Simulation summary

Nb₂CSe₂ (space group R3̄m, no. 166)
functional: HSE06+D3(BJ)
calculated band gap: 0.00 eV

ScAlCl₆ (space group R3, no. 146)
functional: GW (G₀W₀@PBE)
calculated band gap: 6.70 eV